Simulation summary

| compound | symmetry | case | method | result |
|---|---|---|---|---|
| rhombohedral MnMgLa2O6 | R-3 | (11-20)-oriented surface | r²SCAN+U | E_surf 1.34 J/m² |
| double perovskite TiZnGd2O6 | - | - | r2SCAN | B_0 183 GPa |
| TlCu2O2 | Imma | - | r2SCAN | crystallographic density D_x 8.04 g/cm³; energy above the lowest-energy combination of other phases -11 meV/atom; cohesive energy 3.78 eV per atom |
| TiGe2O6 | P42/mnm | - | r2SCAN | rigidity modulus 137 GPa; elastic modulus (E) 347 GPa |
| orthorhombic MnCuPO4 | Cmcm | - | r²SCAN+U | largest local moment 4.27 μ_B; μ_0M_s 0.00 T; energy of the lowest non-ferromagnetic order relative to the ferromagnetic state -12 meV per magnetic atom |
| trigonal Zn2MgP2 | P-3m1 | - | HSE06 | computed minimum direct energy gap 2.03 eV; crystallographic density D_x 4.12 g/cm³; energy above the lowest-energy combination of other phases -25 meV/atom |
| monoclinic Sc5AsTe5 | C2/m | (010)-oriented surface | r²SCAN+rVV10 | work function Φ 3.84 eV |
| NaAgGa2O4 | P-3m1 | temperature: 900, bands: hse06, carriers: electrons, doping: 19 | strained cells' stresses (r²SCAN) | longitudinal elastic modulus (AMSET input) 218 GPa |